First-principles data

- amorphous multicomponent oxide with In, Ga and Zn cations in a mole ratio of 2:1:1, O atom (neighbours Ga at 1.87 Å (which has 5 O), In at 2.09 Å (4 O), In at 2.19 Å (5 O); 1.52 Å from the defect) at an O vacancy (charge +2; the missing O was bonded to 2 In, 1 Ga and 1 Zn; nearest metals In at 2.1 Å, Zn at 2.4 Å, Ga at 2.4 Å, In at 2.7 Å and In at 3.5 Å): r²SCAN with a full core hole (remark: such values missed their lab check; a learned potential made the glass; the structure isn't a minimum in HSE06) shift of the onset of the O K-edge absorption (relative to the same atom without the defect) -0.10 eV, shift of the centroid of the O K-edge absorption (relative to the same atom without the defect) -0.13 eV
- amorphous multicomponent oxide with In, Ga and Zn cations in a mole ratio of 1:1:4, O atom (neighbours Zn at 1.91 Å (which has 4 O), Zn at 1.93 Å (4 O), Zn at 2.02 Å (3 O), Zn at 2.14 Å (3 O); 2.83 Å from the defect) at an O vacancy (charge 0; the missing O was bonded to 4 Zn; nearest metals Zn at 1.7 Å, Zn at 1.9 Å, Zn at 1.9 Å, Zn at 3.0 Å and In at 3.4 Å): r²SCAN with a full core hole (remark: such values missed their lab check; a learned potential made the glass) shift of the onset of the O K-edge absorption (relative to the same atom without the defect) -0.70 eV, shift of the centroid of the O K-edge absorption (relative to the same atom without the defect) -0.11 eV
- In2O3 in the amorphous phase, O atom (of a hydroxyl; neighbours In at 2.18 Å (which has 6 O), In at 2.23 Å (5 O), In at 2.36 Å (6 O); H at 0.984 Å; 0.98 Å from the defect) at interstitial H (charge +1; as a hydroxyl; nearest metals In at 2.5 Å, In at 2.6 Å, In at 2.9 Å, In at 3.1 Å and In at 3.3 Å): r²SCAN with a full core hole (remark: such values missed their lab check; a learned potential made the glass; the structure isn't a minimum in HSE06) shift of the onset of the O K-edge absorption (relative to the same atom without the defect) 2.02 eV, shift of the centroid of the O K-edge absorption (relative to the same atom without the defect) 0.71 eV
- amorphous multicomponent oxide with In, Ga and Zn cations in a mole ratio of 3:1:1, O atom (neighbours Ga at 1.80 Å (which has 4 O), In at 2.06 Å (4 O), Zn at 2.06 Å (5 O); 3.22 Å from the defect) at an O vacancy (charge 0; the missing O was bonded to 3 In and 1 Ga; nearest metals Ga at 1.6 Å, In at 1.8 Å, In at 2.4 Å, In at 2.7 Å and In at 3.4 Å): r²SCAN with half a core hole (remark: such values missed their lab check; a learned potential made the glass) shift of the onset of the O K-edge absorption (relative to the same atom without the defect) 0.01 eV, shift of the centroid of the O K-edge absorption (relative to the same atom without the defect) -0.03 eV
- amorphous multicomponent oxide with In, Ga and Zn cations in a mole ratio of 10:1:1, O atom (of those within 4 Å) whose 1s level changes most at an O vacancy (charge +2): r²SCAN with half a core hole (remark: such values missed their lab check; a learned potential made the glass; some sites aren't minima in HSE06; some sites include a lasting rearrangement of the glass) shift of the onset of the O K-edge absorption (relative to the same atom without the defect, mean over 16 sites) -0.20 eV, shift of the onset of the O K-edge absorption (relative to the same atom without the defect, lowest of 16 sites) -1.08 eV, shift of the onset of the O K-edge absorption (relative to the same atom without the defect, highest of 16 sites) 0.28 eV, scatter (1σ) of the shift of the onset of the O K-edge absorption (over 16 sites) 0.40 eV, shift of the onset of the O K-edge absorption (relative to the same atom without the defect, mean over the 3 sites where it's bonded to 3 In and 1 Zn) -0.04 eV, shift of the onset of the O K-edge absorption (relative to the same atom without the defect, mean over the 6 sites where it's bonded to 4 In) -0.16 eV
- amorphous InGaZnO4, O atom (of a hydroxyl; neighbours Zn at 1.99 Å (which has 5 O), Ga at 2.01 Å (5 O), Zn at 2.25 Å (4 O); H at 0.989 Å; 0.99 Å from the defect) at interstitial H (charge +1; as a hydroxyl; nearest metals Ga at 2.5 Å, Zn at 2.5 Å, Zn at 2.7 Å, Ga at 2.7 Å and Ga at 2.8 Å): LAK with a full core hole on r²SCAN geometries (remark: such values missed their lab check; a learned potential made the glass; includes a lasting rearrangement of the glass) shift of the onset of the O K-edge absorption (relative to the same atom without the defect) 1.86 eV, shift of the centroid of the O K-edge absorption (relative to the same atom without the defect) 0.92 eV
- amorphous multicomponent oxide with In, Ga and Zn cations in a mole ratio of 5:1:6, O atom (neighbours In at 2.02 Å (which has 5 O), In at 2.19 Å (6 O), In at 2.20 Å (7 O); 2.93 Å from the defect) at an O vacancy (charge +2; the missing O was bonded to 1 In and 3 Zn; nearest metals Zn at 1.8 Å, Zn at 2.4 Å, Zn at 2.5 Å, Zn at 2.9 Å and In at 3.2 Å): r²SCAN with a full core hole (remark: such values missed their lab check; a learned potential made the glass) shift of the onset of the O K-edge absorption (relative to the same atom without the defect) -0.25 eV, shift of the centroid of the O K-edge absorption (relative to the same atom without the defect) -0.16 eV
- amorphous multicomponent oxide with In, Ga and Zn cations in a mole ratio of 2:2:1, O atom (of a hydroxyl; neighbours Zn at 1.99 Å (which has 4 O), In at 2.17 Å (5 O), In at 2.59 Å (6 O); H at 1.010 Å; 1.01 Å from the defect) at interstitial H (charge +1; as a hydroxyl; nearest metals Zn at 2.4 Å, In at 2.6 Å, In at 2.7 Å, Zn at 2.8 Å and Ga at 2.9 Å): LAK with a full core hole on r²SCAN geometries (remark: such values missed their lab check; a learned potential made the glass) shift of the onset of the O K-edge absorption (relative to the same atom without the defect) 1.70 eV, shift of the centroid of the O K-edge absorption (relative to the same atom without the defect) 0.91 eV
- amorphous In-Ga-Zn oxide (In:Ga:Zn = 5:1:3), O atom (neighbours Ga at 1.84 Å (which has 4 O), In at 2.19 Å (6 O), In at 2.28 Å (6 O), Zn at 2.35 Å (5 O); 2.68 Å from the defect) at an O vacancy (charge +2; the missing O was bonded to 2 In and 1 Zn; nearest metals Zn at 2.2 Å, In at 2.3 Å, In at 2.7 Å, Zn at 3.2 Å and In at 3.3 Å): LAK with a full core hole on r²SCAN geometries (remark: such values missed their lab check; a learned potential made the glass) shift of the onset of the O K-edge absorption (relative to the same atom without the defect) -0.16 eV, shift of the centroid of the O K-edge absorption (relative to the same atom without the defect) -0.17 eV
- amorphous In-Ga-Zn oxide (In:Ga:Zn = 2:1:2), O atom (neighbours In at 2.03 Å (which has 4 O), In at 2.12 Å (5 O), In at 2.25 Å (5 O), In at 2.30 Å (6 O); 1.85 Å from the defect) at an O vacancy (charge +2; the missing O was bonded to 2 In and 1 Zn; nearest metals In at 2.3 Å, In at 2.4 Å, Zn at 2.8 Å, In at 2.8 Å and In at 3.1 Å): LAK with a full core hole on r²SCAN geometries (remark: such values missed their lab check; a learned potential made the glass) shift of the onset of the O K-edge absorption (relative to the same atom without the defect) 0.12 eV, shift of the centroid of the O K-edge absorption (relative to the same atom without the defect) 0.05 eV
- amorphous indium-gallium oxide (3:1 In:Ga), O atom (neighbours Ga at 1.83 Å (which has 4 O), In at 2.12 Å (5 O), In at 2.14 Å (6 O); 3.62 Å from the defect) at an O vacancy (charge 0; the missing O was bonded to 2 In and 1 Ga; nearest metals Ga at 1.6 Å, In at 2.0 Å, In at 2.6 Å, In at 2.9 Å and In at 3.7 Å): r²SCAN with half a core hole (remark: such values missed their lab check; a learned potential made the glass) shift of the onset of the O K-edge absorption (relative to the same atom without the defect) -0.31 eV, shift of the centroid of the O K-edge absorption (relative to the same atom without the defect) 0.39 eV
- amorphous In-Ga-Zn oxide (In:Ga:Zn = 4:2:3), O atom (neighbours Ga at 1.93 Å (which has 4 O), Zn at 1.94 Å (3 O), Zn at 2.00 Å (4 O), Zn at 2.16 Å (4 O); 2.61 Å from the defect) at an O vacancy (charge +2; the missing O was bonded to 2 In and 2 Zn; nearest metals Zn at 2.3 Å, In at 2.5 Å, Zn at 2.6 Å, In at 3.1 Å and In at 3.3 Å): r²SCAN with a full core hole (remark: such values missed their lab check; a learned potential made the glass) shift of the onset of the O K-edge absorption (relative to the same atom without the defect) -0.24 eV, shift of the centroid of the O K-edge absorption (relative to the same atom without the defect) -0.14 eV
- amorphous indium-zinc oxide (1:3 In:Zn), O atom (neighbours Zn at 2.00 Å (which has 5 O), In at 2.03 Å (5 O), In at 2.05 Å (4 O); 2.31 Å from the defect) at an O vacancy (charge +2; the missing O was bonded to 2 In and 2 Zn; nearest metals In at 2.1 Å, Zn at 2.6 Å, Zn at 2.6 Å, In at 2.7 Å and Zn at 3.2 Å): r²SCAN with a full core hole (remark: such values missed their lab check; a learned potential made the glass; includes a lasting rearrangement of the glass) shift of the onset of the O K-edge absorption (relative to the same atom without the defect) -1.01 eV, shift of the centroid of the O K-edge absorption (relative to the same atom without the defect) 0.11 eV
- Ga2O3 in the amorphous phase, O atom (of a hydroxyl; neighbours Ga at 1.88 Å (which has 4 O), Ga at 1.99 Å (5 O); H at 0.983 Å; 0.98 Å from the defect) at interstitial H (charge +1; as a hydroxyl; nearest metals Ga at 2.4 Å, Ga at 2.5 Å, Ga at 2.7 Å, Ga at 3.1 Å and Ga at 3.3 Å): r²SCAN with a full core hole (remark: such values missed their lab check; a learned potential made the glass; includes a lasting rearrangement of the glass) shift of the onset of the O K-edge absorption (relative to the same atom without the defect) 1.50 eV, shift of the centroid of the O K-edge absorption (relative to the same atom without the defect) 0.80 eV
- amorphous In-Zn oxide (In:Zn = 1:1), O atom (of those within 4 Å) whose 1s level changes most at an O vacancy (charge +2): r²SCAN with a full core hole (remark: such values missed their lab check; a learned potential made the glass; some sites aren't minima in HSE06; some sites include a lasting rearrangement of the glass) shift of the onset of the O K-edge absorption (relative to the same atom without the defect, mean over 16 sites) -0.22 eV, shift of the onset of the O K-edge absorption (relative to the same atom without the defect, lowest of 16 sites) -0.78 eV, shift of the onset of the O K-edge absorption (relative to the same atom without the defect, highest of 16 sites) 0.36 eV, scatter (1σ) of the shift of the onset of the O K-edge absorption (over 16 sites) 0.31 eV, shift of the onset of the O K-edge absorption (relative to the same atom without the defect, mean over the 6 sites where it's bonded to 2 In and 2 Zn) -0.24 eV, shift of the onset of the O K-edge absorption (relative to the same atom without the defect, mean over the 4 sites where it's bonded to 3 In and 1 Zn) -0.08 eV
- amorphous multicomponent oxide with In, Ga and Zn cations in a mole ratio of 1:3:2, O atom (neighbours Ga at 1.82 Å (which has 4 O), Ga at 1.83 Å (4 O), Zn at 2.06 Å (4 O); 3.9 Å from the defect) at an O vacancy (charge 0; the missing O was bonded to 1 In, 1 Ga and 1 Zn; nearest metals Zn at 1.7 Å, In at 2.0 Å, Ga at 2.6 Å, Zn at 3.2 Å and Ga at 3.6 Å): r²SCAN with half a core hole (remark: such values missed their lab check; a learned potential made the glass) shift of the onset of the O K-edge absorption (relative to the same atom without the defect) -0.14 eV, shift of the centroid of the O K-edge absorption (relative to the same atom without the defect) 0.18 eV
- amorphous In-Ga-Zn oxide (In:Ga:Zn = 4:1:1), O atom (neighbours In at 2.10 Å (which has 5 O), In at 2.12 Å (5 O), In at 2.12 Å (5 O), In at 2.52 Å (6 O); 2.74 Å from the defect) at an O vacancy (charge +2; the missing O was bonded to 3 In and 1 Zn; nearest metals In at 2.3 Å, In at 2.4 Å, In at 2.4 Å, Zn at 2.7 Å and Ga at 3.6 Å): LAK with a full core hole on r²SCAN geometries (remark: such values missed their lab check; a learned potential made the glass; includes a lasting rearrangement of the glass) shift of the onset of the O K-edge absorption (relative to the same atom without the defect) -0.22 eV, shift of the centroid of the O K-edge absorption (relative to the same atom without the defect) 0.01 eV
- amorphous multicomponent oxide with In, Ga and Zn cations in a mole ratio of 1:2:1, O atom (of a hydroxyl; neighbours Ga at 1.87 Å (which has 4 O), In at 2.13 Å (5 O); H at 1.001 Å; 1.0 Å from the defect) at interstitial H (charge +1; as a hydroxyl; nearest metals In at 2.5 Å, Ga at 2.5 Å, In at 2.6 Å, Ga at 3.0 Å and Ga at 3.0 Å): LAK with a full core hole on r²SCAN geometries (remark: such values missed their lab check; a learned potential made the glass; includes a lasting rearrangement of the glass) shift of the onset of the O K-edge absorption (relative to the same atom without the defect) 1.31 eV, shift of the centroid of the O K-edge absorption (relative to the same atom without the defect) 1.07 eV
- amorphous In-Ga-Zn oxide (In:Ga:Zn = 3:1:2), O atom (of a hydroxyl; neighbours Zn at 1.99 Å (which has 5 O), In at 2.21 Å (6 O), In at 2.45 Å (6 O); H at 0.967 Å; 0.97 Å from the defect) at interstitial H (charge +1; as a hydroxyl; nearest metals Zn at 2.5 Å, Ga at 2.5 Å, In at 2.6 Å, In at 2.8 Å and In at 2.9 Å): LAK with a full core hole on r²SCAN geometries (remark: such values missed their lab check; a learned potential made the glass) shift of the onset of the O K-edge absorption (relative to the same atom without the defect) 2.24 eV, shift of the centroid of the O K-edge absorption (relative to the same atom without the defect) 0.74 eV
- amorphous multicomponent oxide with In, Ga and Zn cations in a mole ratio of 1:1:2, O atom (neighbours Ga at 1.83 Å (which has 4 O), Zn at 2.16 Å (5 O), Zn at 2.18 Å (5 O), In at 2.19 Å (5 O); 3.35 Å from the defect) at an O vacancy (charge +2; the missing O was bonded to 2 In and 2 Zn; nearest metals Zn at 1.7 Å, In at 2.6 Å, Ga at 3.0 Å, Zn at 3.1 Å and Zn at 3.2 Å): r²SCAN with half a core hole (remark: such values missed their lab check; a learned potential made the glass; includes a lasting rearrangement of the glass) shift of the onset of the O K-edge absorption (relative to the same atom without the defect) -0.64 eV, shift of the centroid of the O K-edge absorption (relative to the same atom without the defect) -0.01 eV
- amorphous multicomponent oxide with In, Ga and Zn cations in a mole ratio of 1:3:6, O atom (neighbours Ga at 1.83 Å (which has 3 O), Zn at 2.04 Å (4 O), Zn at 2.12 Å (4 O), Zn at 2.21 Å (3 O); 2.49 Å from the defect) at an O vacancy (charge 0; the missing O was bonded to 1 Ga and 3 Zn; nearest metals Zn at 1.4 Å, Zn at 1.6 Å, Zn at 2.0 Å, Ga at 2.5 Å and Zn at 2.9 Å): r²SCAN with a full core hole (remark: such values missed their lab check; a learned potential made the glass) shift of the onset of the O K-edge absorption (relative to the same atom without the defect) -0.82 eV, shift of the centroid of the O K-edge absorption (relative to the same atom without the defect) -0.22 eV